Computed values

Ga-doped wurtzite Al<sub>0.75</sub>Sc<sub>0.25</sub>N with Ga on 16.7% of cation sites, (0001) film, +3% epitaxial strain, one Al<sub>28</sub>Sc<sub>12</sub>Ga<sub>8</sub>N<sub>48</sub> SQS supercell by GGA-PBEsol (remark: the same calculation in r2SCAN+rVV10 missed its lab check) => high-frequency dielectric constant perpendicular to the c axis 5.50, out-of-plane optical dielectric constant (parallel to c) 5.80
pristine monoclinic HfO<sub>2</sub>(-111), Cl atom (bonded to Al, and to Hf of the surface) of intact adsorbed AlMe2Cl, θ = 0.76 nm⁻² by PBEsol ΔSCF on r2SCAN+rVV10 geometries (remark: its lab check passed, but had no case like this) => Cl 2p3/2 BE (vs. E<sub>vac</sub> of the adsorbate-free surface, one-point calibration to experiment) 204.30 eV
gas-phase reaction cyclo[C(CH2)CHCHCHCH] → cyclo[C(CH)CHCHCHCH] + H by a collision-limit estimate on ωB97M(2)//PBE0-D3(BJ) with Lindemann falloff (remark: not checked against measurements) => log₁₀ k<sub>ub</sub> (s⁻¹), upper bound at T = 300 °C and p(N<sub>2</sub>) = 100 Pa -25.7
diamond cubic Si [Fd-3m], hydrogen interstitial neighboring silver on a lattice site (H<sub>i</sub>–Ag<sub>Si</sub>), total spin moment of 1 μB in the +1 charge state and 2 μB in the 0 charge state by HSE (remark: the spin is unsure) => configuration coordinate displacement ΔQ for the +1/0 transition 2.17 amu^½ Å, maximum ionic displacement between the +1 and 0 charge states 0.15 Å
gas-phase reaction Mg(NEtMe)2 + H2O → Mg(NEtMe)(OH) + HNEtMe by r2SCAN-D4//PBE0-D3(BJ) (remark: not checked against measurements) => ΔrH(298 K) -60.7 kJ mol⁻¹
Si<sub>32</sub>C<sub>16</sub>O<sub>48</sub>H<sub>32</sub> model of organosilicate glass (SiCOH) in which one bridge in four is CH<sub>2</sub>, reaction Si-C + HF → Si-F + H-C of one molecule with one Si-C bond, reactant complex at a single typical site: bond length 1.86 Å, Si under attack with 2 O and 2 C neighbors, departing C with 2 H and 2 Si neighbors at 108°, 110° and 118° to the bond by r2SCAN+rVV10 (remark: the glass is a bond-switching model) => QTAIM charge of the attacked Si center 3.04 e, Bader charge on the leaving C atom -1.39 e, Bader charge on the F atom of the molecule -0.79 e, transferred-H Bader charge 0.76 e
gaseous Si(GeH3)Cl3, name: trichloro(germyl)silane by ωB97X-D3(BJ) => zero-point vibrational energy 0.811 eV, lowest harmonic wavenumber ν̃_min 91 1/cm, max. harmonic vib. freq. 2204 1/cm
wurtzite ZnO [P63mc], N on O's site next to interstitial Zn, charge +1 by r²SCAN (remark: such values missed their lab check) => O 1s BE shift vs. the defect-free crystal in the initial-state approximation (single atom 2.5 Å from the defect centre, 3rd highest in value of 3 environments at this distance) 0.37 eV, O 1s BE(defective) − BE(pristine), initial state only, single atom, 2nd highest value of 3 kinds of site at 2.5 Å from the defect centre 0.61 eV, O 1s binding energy shift from the defect-free crystal in the initial-state approximation, for one atom 2.5 Å from the defect centre (highest value of 3 site types at this distance) 0.71 eV, defect-induced change in the 1s binding energy of one oxygen atom 2.8 Å from the center of the defect (initial-state model, relative to the perfect crystal) 0.46 eV, defect-induced change in the 1s binding energy of one oxygen atom 3.3 Å from the center of the defect (initial-state model, relative to the perfect crystal) 0.78 eV, defect-induced change in the 1s binding energy of one oxygen atom 3.6 Å from the center of the defect (initial-state model, relative to the perfect crystal) 0.60 eV
the gas-phase ion-pair formation e⁻ + RhCp(OH2) → RhCp⁻ + H2O⁺ + e⁻ by r2SCAN-D4//ωB97X-D3(BJ) (remark: not checked against measurements) => thermochemical threshold at 0 K 12.26 eV
Cu [Fm-3m], substrate-free layer, 1.07 nm thick, parallel to the (100) plane, slab of 6 atomic layers, ordered H adlayer (7.8 atoms/nm²) on the top surface, 300 K, transport along [011] by r²SCAN (remark: not checked against measurements) => ballistic conductance per unit width at E − E<sub>F</sub> = -0.2 eV 9.25 G₀/nm, ballistic conductance per unit width at E − E<sub>F</sub> = -0.1 eV 9.70 G₀/nm, ballistic conductance per unit width at E − E<sub>F</sub> = +0.1 eV 11.2 G₀/nm, ballistic conductance per unit width at E − E<sub>F</sub> = +0.2 eV 10.9 G₀/nm
amorphous In-Ga-Zn-O (In:Ga:Zn = 3:1:2), O atom (bonded to 2 In and 1 Zn; 2.10 Å from the defect) at interstitial H (charge +1; as a hydroxyl; nearest metals Zn at 2.2 Å, Ga at 2.5 Å, In at 2.6 Å, In at 2.9 Å and In at 2.9 Å) by r²SCAN (remark: such values missed their lab check; a learned potential made the glass) => nuclear quadrupole coupling constant C_Q of ¹⁷O 3.92 MHz, quadrupolar asymmetry parameter η<sub>Q</sub> 0.71
neutral Ge atom interacting with a neutral Os atom in vacuum, lowest-energy state found, with respect to the isolated atoms by scalar-relativistic MP2 (remark: not checked against measurements; lacks spin-orbit coupling, which matters here) => interaction energy ΔE<sub>int</sub> at 1.8 Å -0.854 eV, interaction energy ΔE<sub>int</sub> at 2 Å -3.546 eV
Mo(C<sub>6</sub>H<sub>6</sub>)(CO)* dissociation into Mo(C<sub>6</sub>H<sub>6</sub>)* and CO* on O-precovered Mo(110) (8.0 O/nm²), slab cell with a surface area of 1.12 nm² by RPBE//rev-vdW-DF2 (remark: the barrier may be too high, as the path starts above the reactants' lowest state; the layer rearranges into a higher form than its reference, and a lower one may exist; the clean surface was searched harder than the layer; it binds differently on the clean surface) => transition-state energy relative to that on the clean surface, both referenced to the gas phase 1.58 eV
amorphous Si3N4 with 4.3 NH2 and 4.3 NH per nm², reaction N-H* + HfCl4 → N-HfCl3* + HCl at a full inhibitor layer of 2,2,6,6-tetramethyl-3,5-heptanedione (enol) (bound by Hthd + NH2* → C11H19O2* + NH3; 1.7 per nm²), 1.16 nm² cell by HSE06-D3(BJ)//r2SCAN+rVV10 (remark: not checked against measurements; a higher saddle may lie on the way; its edge-sharing tetrahedra may be unusually reactive; one patch of a glass that a learned potential made; the slab has a lower form) => apparent barrier (transition state vs. separated reactants) 2.10 eV, barrier height measured from the adsorbed state 2.59 eV, shift of the transition-state energy by the inhibitor, inhibited less uninhibited surface, each at its best site 3.60 eV
SiBCN (amorphous, 8 at% H, model formula Si<sub>28</sub>B<sub>24</sub>N<sub>54</sub>C<sub>8</sub>H<sub>10</sub>), reaction B-C + HF → B-F + H-C of one molecule with one B-C bond, attack on B (linked to 2 N, 1 C) with C leaving (linked to 1 B, 3 Si, at 102°/110°/132° to the breaking bond), for one representative linkage of 1.61 Å by PBE0-D3(BJ) on r2SCAN+rVV10 geometries (remark: the same calculation in r2SCAN+rVV10 missed its lab check on reaction energies; the glass is a bond-switching model; this glass's gap and easiest reactions may be those of defects) => reaction energy relative to the gas-phase molecule and the pristine glass (negative = exothermic) -0.98 eV
Al<sub>5</sub>W [P6<sub>3</sub>22], randomly located aluminum vacancy defects (V_Al), Al-site fraction 8%, overall site fraction 6.2/100 by GGA-PBEsol (remark: many defects may have changed form on relaxing) => closest W···W contact 4.37 Å, smallest separation between any tungsten atom and its nearest aluminum neighbour 2.57 Å, closest Al···Al contact 2.60 Å